Calculated properties

CuFeSeTe (R3m) by PBEsol → formation energy 0.0 eV/atom